Computed values

SrF<sub>2</sub>(111) surface, reaction SrBr2* → Sr vacancy + SrBr2(g) at a top Sr atom (originally bonded to 7 F), 1.29 nm² cell
functional: r²SCAN+rVV10
remark: not checked against measurements; a state may be metastable
E<sub>des</sub> of the etch product: 6.45 eV

F-terminated bixbyite Y<sub>2</sub>O<sub>3</sub>(111) (3.1 F nm⁻²), reaction Y* + pyridine(g) → Y(py)* (py = pyridine) at a top Y atom (originally bonded to 3 O and 3 F), 1.94 nm² cell
functional: ωB97M-V//r²SCAN+rVV10
remark: not checked against measurements; a state may be metastable
reaction energy of ligand uptake: -0.73 eV

H-covered Ru(10-10) at a coverage of 26.2 H atoms/nm², starting from the clean surface, 0.92 nm² cell
functional: r²SCAN+rVV10
remark: from a provisional projection; r2SCAN+rVV10's magnetism here may be an artefact
ICOHP(H-Ru), mean for added H bonded to 1 Ru: -3.20 eV
mean BO(H–Ru) by ICOBI, added H bonded to 1 Ru: 0.60

cubic diamond (C), substitutional Pt, in its lowest form at each charge
functional: DD-r²SCAN
principal value of the isotropic elastic dipole tensor, P, for q = -1 and E<sub>F</sub> = E<sub>VBM</sub> (positive = expansive): 44.8 eV

zinc-blende InP, complex formed by an In vacancy and a Se-for-P substitution, in its lowest form at each charge
functional: DD-r²SCAN
E(-/2-) - E<sub>VBM</sub>: 0.74 eV
∂(ε(-1/-2) − E<sub>VBM</sub>)/∂P: -27 meV/GPa
d(E<sub>C</sub> − E<sub>T</sub>)/dp, -1/-2 level: 115 meV/GPa

near-interface interstitial O atom in the Al<sub>2</sub>O<sub>3</sub>-on-Al<sub>0.25</sub>Ga<sub>0.75</sub>N(0001) stack, 0.5 Å into the Al0.25Ga0.75N from interface 1, the Ga face, (0001), of Al0.25Ga0.75N against Al2O3, bonded to 1 Al + 3 Ga at charge +2, bonded to 1 Al + 2 Ga at charge -2
functional: r²SCAN
remark: one site in one model; a metastable level in HSE06; includes a wider rearrangement of the stack; its depth differs with its charge; the same calculation in HSE06 missed its lab check
thermodynamic charge-state transition energy (0/-1) from the valence band top of Al<sub>0.25</sub>Ga<sub>0.75</sub>N: 2.45 eV

In-Ga-Zn oxide (amorphous, 2:1:3 metal atomic ratio), Zn atom (with a share of the trapped electrons; neighbours O at 2.01, 2.04 and 2.14 Å; nearest metal In at 2.67 Å; 4.14 Å from the defect) at an O vacancy holding one H (charge -1; as H on metal; the missing O was bonded to 3 In; nearest metals In at 2.1 Å, In at 2.6 Å, In at 2.6 Å, Ga at 2.6 Å and Ga at 3.1 Å)
functional: HSE06 ΔSCF on r²SCAN geometries
remark: not checked against measurements; a learned potential made the glass; the structure isn't a minimum in HSE06; it may ionize in a larger cell; metals trap two of the electrons, and in HSE06 such forms are almost never as stable as charge +1; without the cell's charged background, about 0.2 eV higher per unit of positive charge
core-electron binding energy shift ΔCEBE of Zn 2p from the Zn mean in the defect-free film: -0.44 eV

chlorinated m-HfO<sub>2</sub>(-111) with 2.3 terminal Cl and 6.9 bridging Cl per nm², one impact of a neutral 25 eV Ar atom, incident along the normal, aimed at a point 0.1 Å from the highest Hf atom, on a line that passes 0.10 Å from Hf at the top and 1.27 Å from O 1.5 Å below the top, slab at 0 K, depths below the host's highest atom, negative above it
functional: r²SCAN molecular dynamics
remark: the total energy wasn't well conserved; one trajectory, not a mean
ΔE<sub>pot</sub> at 516.4 fs: 5.16 eV